Computed values

CdBaAsF in P4/nmm by a search for surface states (r2SCAN) → surface band gap (semilocal DFT) 1.15 eV
orthorhombic CdP₂ by a search for surface states (r2SCAN) → surface band gap (semilocal DFT) 1.63 eV